DFT results

| formula | symmetry | case | theory | remark | result |
|---|---|---|---|---|---|
| L21 YPd<sub>2</sub>Sn | - | 2.5 GPa | HSE06 hybrid DFT | - | near-Fermi-level density of states (DOS, window half-width ≈ 0.2 eV) 0.399 states/eV per atom; average Fermi velocity 6.385 10⁵ m/s |
| Ti<sub>2</sub>WAl<sub>5</sub> | Pmmm, no. 47 | - | HSE06 hybrid DFT | - | near-Fermi-level density of states (DOS, window half-width ≈ 0.2 eV) 0.380 states/eV per atom |
| Sc2Zr2Au | I4/mmm | - | DFT (PBEsol) | - | near-Fermi-level density of states (DOS, window half-width ≈ 0.2 eV) 1.160 states/eV per atom; orientationally averaged unscreened plasma frequency 3.952 eV; ω<sub>p</sub> (basal plane) 4.056 eV; Drude plasma energy ħω_p along the c axis 3.735 eV; ρ<sub>0λ</sub> averaged over transport directions 10.78 10⁻¹⁶ Ω m²; bulk resistivity × MFP, basal plane 10.27 10⁻¹⁶ Ω m² |
| Al5N4Sb | R3m | - | r²SCAN+D3(BJ) | - | near-Fermi-level density of states (DOS, window half-width ≈ 0.2 eV) 0.088 states/eV per atom |
| LaRuCoAs<sub>2</sub> | I-4m2, no. 119 | in the unit cell of SrRuCoAs<sub>2</sub> | DFT (PBEsol) | - | near-Fermi-level density of states (DOS, window half-width ≈ 0.2 eV) 0.531 states/eV per atom; orientationally averaged unscreened plasma frequency 3.505 eV; ω<sub>p</sub> (basal plane) 3.179 eV; Drude plasma energy ħω_p along the c axis 4.080 eV; ρ<sub>0λ</sub> averaged over transport directions 18.10 10⁻¹⁶ Ω m²; bulk resistivity × MFP, basal plane 22.84 10⁻¹⁶ Ω m² |
| GdSnN | P4/nmm, no. 129 | - | HSE06 hybrid DFT | - | near-Fermi-level density of states (DOS, window half-width ≈ 0.2 eV) 0.369 states/eV per atom; spin polarization near the Fermi level 40.13 %; max. atomic spin moment m<sub>s</sub> 6.931 μ_B |
| KAgSbCl6 | C2 | - | DFT (PBEsol) | doubtful: the average over energy may be far from the value at the Fermi level itself, and can even change the other way | near-Fermi-level density of states (DOS, window half-width ≈ 0.2 eV) 0.641 states/eV per atom |
| HfTiCu | P4/mmm, no. 123 | - | HSE06 hybrid DFT | doubtful: the average over energy may be far from the value at the Fermi level itself, and can even change the other way | near-Fermi-level density of states (DOS, window half-width ≈ 0.2 eV) 0.371 states/eV per atom |
| Ta2SiC | P63/mmc | - | HSE06 hybrid DFT | - | near-Fermi-level density of states (DOS, window half-width ≈ 0.2 eV) 0.271 states/eV per atom; Hill shear modulus 124.1 GPa; E<sub>Hill</sub> 317.9 GPa; C<sub>11</sub> 334.0 GPa; C<sub>12</sub> 170.1 GPa; C<sub>13</sub> 198.7 GPa |
| BaMgPtGe<sub>2</sub> | I-4m2, no. 119 | - | SOGGA11 | - | near-Fermi-level density of states (DOS, window half-width ≈ 0.2 eV) 0.409 states/eV per atom |
| LaScGa2 | Fm-3m | - | DFT (PBEsol) | - | near-Fermi-level density of states (DOS, window half-width ≈ 0.2 eV) 0.520 states/eV per atom; average Fermi velocity 4.369 10⁵ m/s; Hill shear modulus 39.81 GPa; E<sub>Hill</sub> 100.3 GPa; C<sub>11</sub> 95.95 GPa; C<sub>12</sub> 56.51 GPa |
| Zr<sub>3</sub>MoSi<sub>2</sub> | Fmm2, no. 42 | - | HSE06 hybrid DFT | - | near-Fermi-level density of states (DOS, window half-width ≈ 0.2 eV) 0.497 states/eV per atom |